First-principles data

We ran ωB97M-V//ωB97X-D3(BJ) on the gas-phase dissociative electron attachment e⁻ + BMe2(NH3) → BMe2⁻ + NH3 (remark: not checked against measurements) and found that its 0 K thermochemical threshold energy is 0.73 eV.
When an In atom (bonded to 5 O; 2.93 Å from the defect) at interstitial H (charge -1; as a hydroxyl; nearest metals In at 2.4 Å, In at 2.5 Å, In at 2.6 Å, In at 2.7 Å and In at 2.9 Å) in a-In–Ga–Zn–O with cation ratio In:Ga:Zn = 10:1:1 is calculated with LAK on r²SCAN geometries (remark: such values missed their lab check, which had only other elements; a learned potential made the glass; the structure isn't a minimum in HSE06; it may ionize in a larger cell; metals trap two of the electrons, and in HSE06 such forms are almost never as stable as charge +1; includes a lasting rearrangement of the glass), the C_Q (e²qQ/h) of ¹¹⁵In is -201 MHz.
We ran HSE06 on r²SCAN+rVV10 geometries on a free-standing ZrO$_2$ slab (parent phase: monoclinic P21/c, orientation: (001), cation layers: 6) (each surface carrying 2 added H$_2$O per 27 Å²) (remark: not checked against measurements; sensitive to the arrangement of H; the k-mesh can miss a band edge) and found that its depth of the bulk conduction band minimum below the mean vacuum level of the two faces is 1.87 eV.
When Mo3Pt2N (space group P4132) (r2SCAN structure) is calculated with r²SCAN + Boltzmann transport with a constant mean free path (remark: this method missed its lab check; the bands' parts of the mean Hall coefficient nearly cancel, so unequal scattering could change even its sign), the apparent carrier concentration from the magnitude of the mean Hall coefficient at 295 K is 2.30 ×10²² cm⁻³ and the Hall mobility μ$_H$ at 295 K per nanometer of mean free path is 0.388 cm2/V·s.
When a substitutional ruthenium impurity at the silicon site (Ru$_{\mathrm{Si}}$) in zinc blende GeSi is calculated with DD-RSH-CAM (remark: a further charge may be stable; a charge may not be stable), the highest stable charge state is 0.00 e and the lowest stable charge state is -1 e.
We ran transition-state theory on HSE06-D3(BJ)//r²SCAN+rVV10 with a ωB97M-V cluster correction on the etch step (*Si)SiCl3 → *SiCl + SiCl2(g) (SiCl2 leaving; once the site has reacted with 2 HCl) on Si(111), with one H on each top Si atom (1.15 nm² cell) (remark: r2SCAN+rVV10 missed its lab check on barriers) and found that its log10 of the rate constant for crossing the barrier (in s⁻¹) at 25 °C is -18.8, its log10 of the rate constant for crossing the barrier (in s⁻¹) at 250 °C is -5.0 and its log10 of the rate constant for crossing the barrier (in s⁻¹) at 600 °C is 2.3.
We ran rev-vdW-DF2 on the elementary step RuOF* → RuO* + F* on B-covered Ru(0001) with 23.6 preadsorbed B atoms per nm² (1.02 nm² of surface per periodic cell) (remark: this method missed its lab check on clean surfaces' barriers; a pose with a barely broken bond is lower; an adsorbed state may be short-lived; the layer has a lower arrangement that the search missed; the surface itself rearranges; the search may have missed a lower arrangement of the layer; only an estimate, as no saddle converged) and found that its forward barrier E$_a$,fwd, referenced to the adsorbed reactant is 0.07 eV.
When decomposition of surface-bound SiF$_3$ to SiF$_2$* and F* on Ru/Si-terminated CsCl-type RuSi (110) is calculated with rev-vdW-DF2 (remark: not checked against measurements), the ΔE$_r$ (each adsorbed species calculated separately) is 0.60 eV.
When a substitutional hydrogen impurity at the oxygen site (H$_{\mathrm{O}}$) in PZT 50/50 (space group No. 160) (Wyckoff position 9b, coordinated by 1 Ti and 1 Zr at 2.05 Å on average) is calculated with DD-RSH-CAM (remark: this method missed its lab check), the highest stable charge state is 1 e.
When HfCl4 adsorbed on hydroxylated hexagonal La2O3(0001), with 10.0 OH per nm² (1.20 nm² cell) is calculated with rev-vdW-DF2//r²SCAN+rVV10 (remark: not checked against measurements; includes a rearrangement of the surface; the slab has a lower form; the surface has many forms, and lower ones may exist), the E$_{ads}$ of the molecule (negative = bound) is -3.44 eV.
When the elementary step CH$_3$N(CH)CH$_2$* + * → CH$_3$N(C)CH$_2$* + H* on Mo(110) is calculated with rev-vdW-DF2 (remark: not checked against measurements), the ΔE$_r$ (each adsorbed species calculated separately) is -0.37 eV.
We ran LAK on r²SCAN geometries on an In atom (bonded to 5 O; 3.31 Å from the defect) at an O vacancy holding one H (charge -1; as H on metal; the missing O was bonded to 3 In and 1 Zn; nearest metals Ga at 1.7 Å, In at 1.7 Å, In at 2.5 Å, In at 2.9 Å and Zn at 3.2 Å) in amorphous In-Ga-Zn oxide (In:Ga:Zn = 4:1:1) (remark: such values missed their lab check, which had only other elements; a learned potential made the glass; metals trap two of the electrons, and in HSE06 such forms are almost never as stable as charge +1; the sign means little, as η is near 1) and found that its C_Q (e²qQ/h) of ¹¹⁵In is -67 MHz.
When the reaction 1/2 [CoCl2]2(g) + 6 SiHCl3(g) → CoSi(s) + 5 SiCl4(g) + 3 H2(g) is calculated with ωB97M-V with measured sublimation enthalpies and rev-vdW-DF2's formation energy of the solid (remark: this method missed its lab check), the ΔH$_{rxn}$(298 K) is -3.00 eV.
We ran r²SCAN on r²SCAN+rVV10 geometries on the reaction Si-Si + H2O → Si-OH + H-Si of one molecule with one Si-Si bond in Si-rich a-SiN:H with 13 at.% H (Si$_{52}$N$_{56}$H$_{16}$ model) (single site chosen for a low-energy TS: bond length 2.26 Å, Si under attack bound to 3 N and 1 Si, departing Si bound to 3 N and 1 Si with angles of 96°, 109° and 122° to that bond) (remark: barely checked against measurements; the glass is a bond-switching model; probably about 0.2 eV too low, to judge by coupled cluster on molecules; the highest of 2 saddles) and found that its transition-state energy relative to the gas-phase molecule and pristine glass is 1.04 eV and its activation energy relative to the molecule's lowest-energy state next to the bond is 1.42 eV.
When polar orthorhombic (Pca21) ZrO2 with Gd on 6.25% of the cation sites and Nb on 6.25% of the cation sites (stress-free, one quasi-random Zr28Gd2Nb2O64 cell) is calculated with r²SCAN+rVV10, the theoretical density is 6.197 g cm⁻³ and the effective polar phonon frequency is 297 cm⁻¹.
When an O atom (bonded to 1 In and 2 Ga; 2.76 Å from the defect) at an O vacancy holding one H (charge -1; as H on metal; the missing O was bonded to 1 Ga and 2 Zn; nearest metals Zn at 1.3 Å, Zn at 1.6 Å, Ga at 1.7 Å, In at 3.1 Å and Zn at 3.5 Å) in low-density a-InGaZnO$_4$ model with ρ = 5.24 g·cm⁻³ is calculated with LAK on r²SCAN geometries (remark: such values missed their lab check; a learned potential made the glass; metals trap two of the electrons, and in HSE06 such forms are almost never as stable as charge +1), the ¹⁷O C_Q is 5.45 MHz.
We ran DFT-PBEsol on wurtzite Al$_{0.75}$Sc$_{0.25}$N with 2.08% B on the cation sublattice (zero external stress, random alloy modelled by one Al$_{35}$Sc$_{12}$BN$_{48}$ SQS) and found that its open-circuit longitudinal sound velocity along the c axis is 9.02 km s⁻¹.
When Hf$_{0.5}$Zr$_{0.5}$O$_2$ with the monoclinic P21/c crystal structure (+2% biaxial strain relative to the polar phase's (011) plane, lowest-energy orientation for this phase, one Hf$_{16}$Zr$_{16}$O$_{64}$ SQS cell) is calculated with DFT (r2SCAN) (remark: not checked against measurements), the shortest axis of the pseudocubic unit cell is 4.923 Å, the intermediate pseudo-cubic cell parameter is 5.053 Å and the largest of the three pseudocubic cell lengths is 5.372 Å.
We ran LC-ωPBE-D3(BJ)/SMD//B3LYP-D4 with no outer waters on the aqueous conversion of [CdF3(H2O)2]⁻ (distorted trigonal bipyramidal, singlet) to [CdF3(H2O)4]⁻ (pentagonal bipyramidal, singlet) (balanced by liquid water) (remark: not checked against measurements) and found that its ΔG° at 25 °C is 24.1 kJ/mol.
We ran DFT-PBEsol on wurtzite Al0.67Sc0.33N with Ti on 2.08% of the cation sites and C on 2.08% of the anion sites (stress-free, one quasi-random Al31Sc16TiCN47 cell, lowest unconstrained path found for polarization reversal in 48 formula units) (remark: not checked against measurements) and found that its ferroelectric switching energy barrier is 56.6 meV per formula unit.
When wurtzite Al$_{0.83}$Sc$_{0.17}$N with 8.33% Lu on the cation sublattice (zero external stress, random alloy modelled by one Al$_{36}$Sc$_8$Lu$_4$N$_{48}$ SQS) is calculated with DFT (r2SCAN), the ε$_⊥$^S (static, E ⊥ c) is 9.05 and the static dielectric tensor component ε$_{33}$ at fixed strain is 11.85.
When an interstitial metal impurity, La, in hydrogenated amorphous Si with 10 at.% H (in charge state +2, E$_F$ = (E$_{VBM}$ + E$_{CBM}$)/2, averaged over the most favourable site per cell) is calculated with HSE06 on r²SCAN geometries (remark: not checked against measurements; a learned potential made the glass; charge or spin leaves the guest in some cells; an electronic state is unsure; the glass settled further in some cells), the E$_{sol}$ vs. isolated La atom is -5.08 eV.
We ran hybrid DFT (HSE06) on a substitutional carbon impurity at the oxygen site (C$_{\mathrm{O}}$) in α-alumina (space group No. 167) (charge 0, spin 1, about C2 symmetry, nucleus: C with 4 Al at 1.94 to 2.09 Å, part of the defect and with the most spin) and found that its isotropic HFCC for ¹³C is 19.8 MHz, its dipolar part of the ¹³C hyperfine interaction, (A∥ − A$_{iso}$)/2 is -34.8 MHz, its spin-up minus spin-down electron count in the atom's Voronoi cell is 1.432 electrons, its net s-electron spin within the atom's projector augmented-wave sphere is 0.032 electrons and its l = 1 component of the spin population in the atom's PAW sphere is 0.756 electrons.
We ran transition-state theory on rev-vdW-DF2//r²SCAN+rVV10 on the reaction N-H* + HfCl4 → N-HfCl3* + HCl at a full inhibitor layer of dichlorodimethylsilane (bound by SiMe2Cl2 + H* → SiC2H6Cl* + HCl; 2.6 per nm²) on a-Si$_3$N$_4$ slab terminated by NH$_2$ (4.3 nm⁻²) and NH (4.3 nm⁻²) (cell footprint 1.16 nm², gas pressure set to 10 Pa) (remark: not checked against measurements; its edge-sharing tetrahedra may be unusually reactive; one patch of a glass that a learned potential made; the slab has a lower form; with estimated vibrations) and found that its log10(net TOF / s⁻¹) at 150 °C, without competing reactions is -13.1, its log10(net TOF / s⁻¹) at 250 °C, without competing reactions is -11.1 and its log10(net TOF / s⁻¹) at 350 °C, without competing reactions is -9.7.